Computed values

Ga4AlP5 (I-4m2); GFN1-xTB (tight binding); wavenumber of the lowest-lying optical phonon at the Brillouin zone centre (negative if imaginary): 69.69 cm^-1
Cd2SSe (P-4m2, tetragonal), +1% uniaxial deformation along [100]; Stillinger-Weber (force field); wavenumber of the lowest-lying optical phonon at the Brillouin zone centre (negative if imaginary): 117.2 cm^-1
lead zirconium tin oxide (Pb2ZrSnO6) (Amm2, orthorhombic); PBEsol; wavenumber of the lowest-lying optical phonon at the Brillouin zone centre (negative if imaginary): -63.79 cm^-1
ZnCdSSe (P3m1, trigonal), biaxially strained by -2.25% in the (0001) plane; LDA; wavenumber of the lowest-lying optical phonon at the Brillouin zone centre (negative if imaginary): 43.16 cm^-1
cadmium cobalt oxide (CdCo3O4) (Cm, monoclinic); PET-OMat-S (machine-learned potential) (remark: not the ground state); wavenumber of the lowest-lying optical phonon at the Brillouin zone centre (negative if imaginary): 59.10 cm^-1
BN (F-43m, cubic), uniaxially strained by +2.4% along [110], zero transverse strain; PBE; wavenumber of the lowest-lying optical phonon at the Brillouin zone centre (negative if imaginary): 957.2 cm^-1; mean high-frequency relative permittivity: 4.646; vs experiment: unstrained BN (zincblende, F-43m): electronic permittivity 4.5
GaBNAs (P-6m2, hexagonal), +1% uniaxial deformation along [11-20]; PBE+D3(BJ); wavenumber of the lowest-lying optical phonon at the Brillouin zone centre (negative if imaginary): 20.31 cm^-1
intermetallic Ag3Au3Sn2 (P-6m2, hexagonal); MACE-MPA-0 (machine-learned potential); wavenumber of the lowest-lying optical phonon at the Brillouin zone centre (negative if imaginary): 28.59 cm^-1
InS, sheet; PBEsol; wavenumber of the lowest-lying optical phonon at the Brillouin zone centre (negative if imaginary): 38.99 cm^-1
chalcopyrite InAgSe2 (I-42d, tetragonal); r²SCAN; wavenumber of the lowest-lying optical phonon at the Brillouin zone centre (negative if imaginary): 24.05 cm^-1
titanium nitride (TiN), biaxially strained by -3% in the (001) plane; PBE; wavenumber of the lowest-lying optical phonon at the Brillouin zone centre (negative if imaginary): 465.7 cm^-1
NbSi5C6 (P3m1, trigonal); PET-OMat-S (machine-learned potential); wavenumber of the lowest-lying optical phonon at the Brillouin zone centre (negative if imaginary): 80.38 cm^-1